Computed values

crystal & case & functional & remark & result \\
\hline
the aqueous reaction Si(OCH3)3(CH2OC(O)(C(CH3)(=CH2))) + H2O → Si(OH)(OCH3)2(CH2OC(O)(C(CH3)(=CH2))) + CH3OH & undissociated molecules at 1 mol/L in pure water, no explicit solvent & PBE0-D3(BJ)/SMD//B3LYP-D4 & checked against only a few measurements & Gibbs free energy of reaction at 25 °C -14.7 kJ mol⁻¹ \\
aqueous reaction H4O6Si4 (SMILES O1[SiH]2O[SiH]3O[SiH]1O[SiH](O2)O3) + H3PO4 → H7O10PSi4 (SMILES O=P(O)(O)O[SiH]1O[SiH]2O[SiH](O)O[SiH](O2)O1) & 1 M undissociated species in pure water, implicit solvent only & ωB97M-V/SMD//B3LYP-D4 & checked against only a few measurements & Gibbs free energy of reaction at 25 °C -50.8 kJ mol⁻¹; ΔE_elec of reaction -100.1 kJ mol⁻¹ \\
transformation of H₂O plus SiF₂(OH)(OSiH₃) into SiH₃(OH) plus SiF₂(OH)₂ under aqueous conditions & 1 M undissociated species in pure water, implicit solvent only & r²SCAN-D4/SMD//B3LYP-D4 & checked against only a few measurements & Gibbs free energy of reaction at 25 °C 0.1 kJ mol⁻¹ \\
HF(aq) + Ga(OH)₂(OGaF(OH)(H₂O))(H₂O)(aq) → GaF₂(OH)(H₂O)(aq) + Ga(OH)₃(H₂O)(aq) & 1 M undissociated species in pure water, implicit solvent only & ωB97M-V/C-PCM//B3LYP-D4 & checked against only a few measurements & Gibbs free energy of reaction at 25 °C 10.5 kJ mol⁻¹ \\
transformation of H₂O₂ plus Si(SiH₃)₄ into H₂O plus Si(SiH₃)₃(OSiH₃) under aqueous conditions & 1 M undissociated species in pure water, implicit solvent only & DLPNO-CCSD(T)/CBS//B3LYP-D4 plus ωB97M-V/SMD solvation & checked against only a few measurements & Gibbs free energy of reaction at 25 °C -471.8 kJ mol⁻¹ \\
transformation of H₂O₂ plus GeH(GeH₃)₃ into H₂O plus GeH(GeH₃)₂(OGeH₃) under aqueous conditions & 1 M undissociated species in pure water, implicit solvent only & r²SCAN-D4/SMD//B3LYP-D4 & checked against only a few measurements & Gibbs free energy of reaction at 25 °C -328.9 kJ mol⁻¹ \\
conversion of HF + Ge(OH)₃(OGe(OH)₃) to GeF(OH)₃ + Ge(OH)₄ in water & 1 M undissociated species in pure water, implicit solvent only & r²SCAN-D4/SMD//B3LYP-D4 & checked against only a few measurements; the continuum hydrates HF too weakly & Gibbs free energy of reaction at 25 °C -31.4 kJ mol⁻¹ \\
transformation of CH₃C(O)OOH plus SiF(OH)₂(SiH₃) into CH₃COOH plus SiF(OH)₂(OSiH₃) under aqueous conditions & 1 M undissociated species in pure water, implicit solvent only & LC-ωPBE-D3(BJ)/SMD//B3LYP-D4 & checked against only a few measurements & Gibbs free energy of reaction at 25 °C -537.0 kJ mol⁻¹ \\
transformation of H₂O plus SiF(OH)₂(NHSiH₃) into SiH₃(NH₂) plus SiF(OH)₃ under aqueous conditions & 1 M undissociated species in pure water, implicit solvent only & ωB97M-V/SMD//B3LYP-D4 & checked against only a few measurements & Gibbs free energy of reaction at 25 °C -35.7 kJ mol⁻¹; ΔE_elec of reaction -18.3 kJ mol⁻¹ \\
the aqueous reaction H2O2 + Ge(SiH3)2(OSiH3)2 → H2O + Ge(SiH3)(OSiH3)3 & undissociated molecules at 1 mol/L in pure water, no explicit solvent & DLPNO-CCSD(T)/CBS//B3LYP-D4 plus ωB97M-V/SMD solvation & checked against only a few measurements & Gibbs free energy of reaction at 25 °C -465.0 kJ mol⁻¹ \\
the aqueous reaction HF + SiH(OH)2(NHSiH3) → SiH3(NH2) + SiHF(OH)2 & undissociated molecules at 1 mol/L in pure water, no explicit solvent & LC-ωPBE-D3(BJ)/SMD//B3LYP-D4 & checked against only a few measurements; the continuum hydrates HF too weakly & Gibbs free energy of reaction at 25 °C -69.1 kJ mol⁻¹ \\
the aqueous reaction SiF3(OSi(OSiH3)3) + H2O → SiF3(OH) + Si(OH)(OSiH3)3 & undissociated molecules at 1 mol/L in pure water, no explicit solvent & ωB97M-V/C-PCM//B3LYP-D4 & checked against only a few measurements & Gibbs free energy of reaction at 25 °C -4.5 kJ mol⁻¹ \\
the aqueous reaction H2O + H14Si9 (SMILES [SiH2]1[SiH]2[SiH2][SiH]3[SiH2][SiH]1[SiH2][SiH]3[SiH2]2) → H16OSi9 (SMILES O[SiH]1[SiH2][SiH]2[SiH2][SiH2][SiH2][SiH]([SiH2]1)[SiH2]2) & undissociated molecules at 1 mol/L in pure water, no explicit solvent & DLPNO-CCSD(T)/CBS//B3LYP-D4 plus ωB97M-V/SMD solvation & checked against only a few measurements & Gibbs free energy of reaction at 25 °C -32.7 kJ mol⁻¹ \\
transformation of HCl plus Ga(OH)₂(SbH₂)(H₂O) into GaCl(OH)₂(H₂O) plus SbH₃ under aqueous conditions & 1 M undissociated species in pure water, implicit solvent only & LC-ωPBE-D3(BJ)/SMD//B3LYP-D4 & checked against only a few measurements & Gibbs free energy of reaction at 25 °C -63.8 kJ mol⁻¹ \\
the aqueous reaction HCl + SiF2(OSiH3)2 → SiF2Cl(OSiH3) + SiH3(OH) & undissociated molecules at 1 mol/L in pure water, no explicit solvent & ωB97M-V/C-PCM//B3LYP-D4 & checked against only a few measurements & Gibbs free energy of reaction at 25 °C 36.3 kJ mol⁻¹ \\
the aqueous reaction H2O + Te(GeH3)(GeH2OH) → TeH(GeH3) + GeH2(OH)2 & undissociated molecules at 1 mol/L in pure water, no explicit solvent & r²SCAN-D4/SMD//B3LYP-D4 & checked against only a few measurements & Gibbs free energy of reaction at 25 °C 19.6 kJ mol⁻¹ \\